Computed values

Calculations on Rh located at the Σ7 (321)[-111] symmetrical tilt grain boundary in body-centred cubic Mo (one impurity atom per 0.93 nm²) with r²SCAN (remark: this method missed its lab check) yield a ΔE_seg for the most stable segregation site, bulk Mo substitutional reference (negative = attractive) of -1.22 eV.
Calculations on SiBr* + H* ⟶ HBr* + Si* over the Si termination of HfSi(210) (axes b < c < a) with r2SCAN+rVV10//rev-vdW-DF2 (remark: not checked against measurements) yield a ΔE_rxn (species adsorbed separately) of 0.99 eV.
Calculations on an O atom (neighbours Ga at 1.79 Å (which has 4 O), Ga at 1.82 Å (4 O), Zn at 2.10 Å (5 O); 3.01 Å from the defect) at an O vacancy (charge +2; the missing O was bonded to 3 Ga; nearest metals Ga at 2.0 Å, Ga at 2.5 Å, Ga at 3.1 Å, Ga at 3.5 Å and Ga at 3.5 Å) in amorphous gallium zinc oxide with an atomic Ga:Zn ratio of 2:1 with HSE06 ΔSCF on r2SCAN geometries (remark: not checked against measurements; a learned potential made the glass; without the cell's charged background, about 0.2 eV higher per unit of positive charge) yield an O 1s XPS binding energy shift vs. the mean over O atoms in the defect-free film of -0.16 eV.
With HSE06 on r2SCAN geometries, we obtain for decohesion at a (110) layer of interstitial hydrogen atoms in indium(III) phosphide (#216) (2.03 H/nm² (1 per 2 in-plane primitive cells), charge-neutral cell, cleaved between planes 2.09 Å apart, In and P in the outermost layer of both faces) (remark: not checked against measurements) a relaxed ΔW_sep per H atom (bulk-to-surface E_seg, negative if embrittling) of -1.45 eV, a relative change in relaxed W_sep vs. the pure crystal of -34.5 % and an ideal work of separation to form two relaxed surfaces of 0.891 J/m2.
With r2SCAN ΔSCF on HSE06 geometries, we obtain for an O atom (bonded to 3 Si at 1.69 to 1.78 Å; 4.2 Å from the defect's centre; 6.3 Å into the amorphous SiO2 from the other interface) at an O vacancy (charge +2; 3.0 Å into the amorphous SiO2 from the interface) in a stack of (100)-oriented orthorhombic Hf0.5Zr0.5O2 on amorphous SiO2 (remark: atoms' shifts narrowly missed their lab check; one small model of the interface; the alloy is an ordered stand-in) a ΔEB(O 1s) relative to the same atom in the defect-free system of 3.29 eV.
With r2SCAN+rVV10, we obtain for a single Al adatom on Cu(110) (remark: this method missed its lab check on metal adatoms) an adatom binding energy relative to the free atom (negative = bound) of -4.079 eV.
Calculations on vacancy-assisted Si migration in zirconium boride (#191) (substitutional on the Zr site, paired with V_Zr) with RPBE on r2SCAN geometries (remark: not checked against measurements; may not be converged with the cell's size) yield a vacancy–solute binding energy, positive for attraction of 0.98 eV.
Calculations on 2H-MoTe2 (P63/mmc) with a substitutional Se_Te density of 5.4×10²⁰ cm⁻³ (2.08% of the Te sublattice) (bulk layered compound, periodic impurities in the neutral charge state, lattice vectors from r2SCAN+rVV10 before doping, SOC off) with HSE06 on r2SCAN+rVV10 geometries (remark: not checked against measurements) yield an EC,K − E_CBM (undoped host) of 0.176 eV, a change upon doping in the energy offset of the K conduction valley from the CBM of -0.022 eV, an undoped-host depth of the valence-band extremum at K below the valence-band edge of 0.052 eV and a Δ depth of the K valence valley below the valence band edge, doped vs. undoped of 0.012 eV.
With rev-vdW-DF2//r2SCAN+rVV10, we obtain for the etch step CF4(g) → CF3 (on 2 Ti) + F (on 1 Ti) (CF4 breaking its C-F bond) on bare TiN(100) (1.16 nm² cell) (remark: not checked against measurements) an adsorption energy before reaction (negative if bound) of -0.20 eV and a ΔE_rxn (separated reactants → product) of -2.23 eV.
Calculations on an O atom (bonded to 1 Ga and 3 Zn; 3.29 Å from the defect) at interstitial H (charge -1; as H on metal; nearest metals Zn at 1.7 Å, Zn at 1.8 Å, Zn at 2.7 Å, Zn at 3.0 Å and Zn at 3.3 Å) in amorphous gallium zinc oxide with an atomic Ga:Zn ratio of 1:2 with r²SCAN (remark: not checked against measurements; a learned potential made the glass; usually not the lowest form at this charge; includes a lasting rearrangement of the glass; without the cell's charged background, about 0.2 eV higher per unit of positive charge; with the core hole its sign may differ) yield an O 1s BE shift (initial state only) vs. mean O BE of the defect-free film of -0.22 eV and a change in the atom's initial-state O 1s binding energy on introducing the defect of 0.14 eV.
With r2SCAN+rVV10, we obtain for the 180° domain wall on (010) in polar orthorhombic (Pca21) Hf0.833La0.083Ta0.083O2 (with the tetragonal pattern kept and the polar layers in register, one random arrangement of 216 sites) (remark: not checked against measurements) a domain wall energy density of 302 mJ/m² and an average planar-wall motion barrier for one lattice step, O staying in its cation tetrahedron of 86 mJ/m².
With r²SCAN, we obtain for the Ag_Si defect in titanium disilicide (#63) (most favorable crystallographically distinct site) an Ag Bader charge of -0.58 e, a local magnetic moment on Ag of 0 μB, a trace of the relaxation volume tensor of 5.1 Å³, a shortest silver-silicon distance of 2.53 Å and a shortest silver-titanium distance of 2.77 Å.
Calculations on scission of surface-bound Ir(CH2CHCH2)(CO)2 into surface-bound Ir(CO)2 and CH2CHCH2 on Ir(100) with harmonic transition-state theory on optB88-vdW//rev-vdW-DF2 (remark: the same calculation in rev-vdW-DF2 missed its lab check on barriers) yield a log10 kf(200 °C) in s⁻¹ of 11.3, a log10 kf(300 °C) in s⁻¹ of 11.5, a log10 kf(400 °C) in s⁻¹ of 11.7 and a log10 of the backward rate constant in site⁻¹ s⁻¹ at 300 °C and unit coverages of 8.0.
Calculations on the Sn_Ir defect in iridium monosilicide (#62) with r²SCAN (remark: not checked against measurements) yield a solution energy of Sn relative to bulk Sn and bulk Ir of 2.21 eV.
Calculations on HfH(cyclo[CCHCHCHCH])Cp(NH) adsorbed on Hf/N-terminated HfN(100) with RPBE//rev-vdW-DF2 (remark: the same calculation in rev-vdW-DF2 missed its lab check) yield a formation energy ΔEf with respect to solid hafnium and gaseous CH4, NH3 and H2 of 9.22 eV.
With r2SCAN on HSE06 geometries, we obtain for Al on B's site next to Be on B's site in h-BN (P63/mmc) (at the measured lattice, charge 0, spin 1/2, about C1 symmetry, nucleus: B with 3 N at 1.41 to 1.44 Å, 1.41 Å from the atom with the most spin) a ¹¹B quadrupolar coupling constant CQ of 3.88 MHz and a spin density integrated over the atom's Voronoi cell of -0.006 electrons.
With HSE06 ΔSCF on r2SCAN+rVV10 geometries, we obtain for a surface Al atom (bonded to 3 N and F; 1.8 Å below the adsorbate-free surface's top heavy atom) beside intact adsorbed acetic acid on AlN (0001) face with adsorbed fluorine (F/top-layer Al atomic ratio = 0.75) (surface coverage 1.00 nm⁻²) (remark: its lab check passed, but had no case like this; the slab has an unscreened polarization field; the slab's own field lowers the top's lines by roughly 0.55 eV against the substrate's; its calibration, in a metal, may not carry over; a bond of the surface opens) a binding energy Eb of the aluminum 2p3/2 level with respect to the vacuum level of the surface without adsorbates (calibrated to one measured line) of 80.98 eV.
Calculations on the reaction Ti(CH3)Cl3* → Ti(CH3)Cl2* + Cl* on Al-terminated Al3Ti(110) precovered with 17.1 H per nm² (1.4 nm² cell) with rev-vdW-DF2 (remark: this method missed its lab check on clean surfaces' barriers; the search may have missed a lower arrangement of the layer; any barrier to entering the layer is left out) yield a transition-state energy relative to the gas-phase reactant of -0.87 eV.
With r2SCAN+rVV10, we obtain for the reaction BH3(g) → BH2* + H* (dissociative adsorption) at two neighbouring top atoms (bare C and bare C) on otherwise H-covered 4H-SiC(000-1) (surface cell area 0.98 nm²) (remark: not checked against measurements; its electronic state is in doubt) an adsorption energy before reaction (negative if bound) of -1.38 eV.
Calculations on Co(CH2CHCH2)(CO)3* → Co(CO)3* + CH2CHCH2* over CoSi(100) terminated by Co and Si, N(CH3)2 precoverage 2.6 nm⁻² (1.56 nm² surface supercell) with harmonic transition-state theory on rev-vdW-DF2 (remark: this method missed its lab check on clean surfaces' barriers; the path may rise further; only an estimate, as no saddle converged; may be too fast, as any rise to the separated fragments isn't counted; further bonds break past the saddle) yield a log10 of the reactive uptake coefficient at 300 °C, excluding site blocking by the layer of 0.0.
Calculations on a V_O complex with 2 N replacing 2 neighboring O, near the a-HfO2/a-In2O3 interface (z = 2.4 Å into amorphous In2O3, with z = 0 at interface 1) with HSE06 (remark: one site in one model; one charge is only metastable; the defect moves or rebonds away from this site; a nearby site is lower; a lower state of another sort isn't counted; an unsure charge correction; this method missed its lab check) yield a (+5/+4) charge transition level above the VBM of amorphous In2O3 of 4.74 eV.
With ωB97M-V/SMD//B3LYP-D4 with no outer waters, we obtain for [Ga(C6H6NO6)(H2O)2](aq) (octahedral, singlet, ligand bound by 1 amine N and 3 carboxyl O; ligand, in any protonation state: nitrilotriacetate) a HOMO eigenvalue of -10.182 eV, an E_LUMO (possibly a diffuse state) of 0.530 eV, a continuum solvation free energy ΔG_solv of -259.2 kJ mol⁻¹ and a dipole moment μ of 13.81 D.
Calculations on the reaction Y-O + H2 → Y-H + H-O of one molecule with one Y-O bond in non-crystalline Y2O3 (reaction at one typical 2.29 Å bond, where the attacked Y has 6 O ligands and the departing O binds 4 Y at 99°, 114° and 120° to that bond) with r2SCAN+rVV10 (remark: this method missed its lab check on reaction energies; a learned potential made the glass; other bonds change too; the search is unsure in glasses with a metal; the molecule splits at another bond first; the attacked bond doesn't fully break) yield an energy change on reaction, starting from the free gas and the gas-free glass (negative when favoured) of 1.03 eV.
With HSE06 on r2SCAN geometries, we obtain for an In atom (bonded to 5 O; 3.75 Å from the defect) at interstitial H (charge -1; as a hydroxyl; nearest metals Ga at 2.5 Å, In at 2.7 Å, In at 2.9 Å, In at 2.9 Å and In at 3.0 Å) in amorphous mixed oxide of indium, gallium and zinc in the atomic proportions 3:2:1 (remark: such values missed their lab check, which had only other elements; a learned potential made the glass; it may ionize in a larger cell; metals trap two of the electrons, and in HSE06 such forms are almost never as stable as charge +1; includes a lasting rearrangement of the glass) a C_Q (e²qQ/h) of ¹¹⁵In of -262 MHz.
With optB88-vdW//rev-vdW-DF2, we obtain for the reaction 1/2 [RuCl2(CO)3]2(g) + Zn(C2H5)2(g) → Ru(s) + ZnCl2(g) + C2H4(g) + C2H6(g) + 3 CO(g) (remark: this method missed its lab check, putting depositions too far uphill) a reaction energy without zero-point or thermal corrections of 1.71 eV, a thermodynamic driving force as ΔG of reaction at 200 °C, each gas at 1 bar of -1.56 eV, a thermodynamic driving force as ΔG of reaction at 300 °C, each gas at 1 bar of -2.19 eV and a thermodynamic driving force as ΔG of reaction at 400 °C, each gas at 1 bar of -2.80 eV.
With r²SCAN, we obtain for the Ga_In–V_In pair in bixbyite indium sesquioxide (#206) (In sites with 6 O ligands, mean bond length 2.19 Å, and 6 O ligands, mean bond length 2.19 Å, net spin moment 3 μB when the charge is +2 and 2 μB when it is +1) (remark: the same atoms are lower as another defect; the carrier changes its orbital on the way; the host also self-traps holes; such barriers missed their lab check, and real ones can be far lower) an Eb,p (classical, CC diagram, q = +1 before capture) of 0.05 eV.
Calculations on an O atom (bonded to 3 Hf at 2.01 to 2.22 Å; 2.5 Å from the defect's centre; 4.9 Å into the monoclinic HfO2(001) from the electrode's outer plane) at F on O's site (2.7 Å into the monoclinic HfO2(001) from the electrode's outer plane) in a stack of m-HfO2(001) between two Ti3AlC(001) contacts with LAK ΔSCF on r2SCAN geometries (remark: atoms' shifts narrowly missed their lab check; one small model of the interface; atoms move off their sites; the stack's own moments are left out) yield a ΔEB(O 1s) relative to the same atom in the defect-free system of -0.36 eV.
Calculations on the reaction Rh(C2H4)2(acac)* → Rh(C2H4)2* + acac* on Rh(211) precovered with 11.2 B per nm² (1.78 nm² cell, acac: acetylacetonate) with harmonic transition-state theory on r2SCAN+rVV10//rev-vdW-DF2 (remark: the same calculation in rev-vdW-DF2 missed its lab check on clean surfaces' barriers; the slab's lower magnetic state isn't used; may be too fast, as any rise to the separated fragments isn't counted) yield a log10 kf(200 °C) in s⁻¹ of 8.3, a log10 kf(300 °C) in s⁻¹ of 9.2 and a log10 kf(400 °C) in s⁻¹ of 9.8.
With LDA, we obtain for polar orthorhombic (Pca21) ZrO2 with Al on 3.12% of the cation sites and H on 1.56% of the anion sites (stress-free, one quasi-random Zr31AlO63H cell, lowest unconstrained path found for polarization reversal in 32 formula units) (remark: not checked against measurements) a polarization switching barrier of 31.4 meV per formula unit.
With LC-ωPBE-D3(BJ)/SMD//B3LYP-D4, we obtain for the B-O bond-breaking reaction in wet etching of borosilicate glass (modeled as a B(OH)F-OSi(OH)3 cluster) by aqueous H3PO4 (1 M etchant, 3 more waters treated explicitly, associative channel) (remark: this method missed its lab check) a Gibbs free energy of association of the separated reactants into the reactant complex at 25 °C of 12.8 kJ mol⁻¹ and a ΔG of the second intermediate vs. separated reactants (adduct, 25 °C) of 20.2 kJ mol⁻¹.
With r2SCAN-D4/SMD//B3LYP-D4, we obtain for the cleavage of the Al–Sb bond by aqueous OH⁻ in the AlCl2(H2O)-SbH2 cluster model of AlSb (3 additional explicit water molecules, 1 M etchant, hydrolysis) (remark: this method missed its lab check; the change with temperature is unreliable; the metal has fewer neighbors than in many solids, so may react far more easily than its film; the metal may hold too few waters; ωB97M-V's barriers on metals are below measured ones) a log10 of the Eyring rate constant per bond (s⁻¹) at 80 °C and 1 M etchant of 9.7.
With ωB97X-V, we obtain for the product complex for the gas-phase protonolysis reaction Mo(CH3O)2F4 + CH3OH → Mo(CH3O)3F3 + HF (multiplicity: singlet) a hydrogen–fluorine distance for the bond that the reaction forms of 0.95 Å and a H-F Mayer bond order (bond formed by the reaction) of 0.89.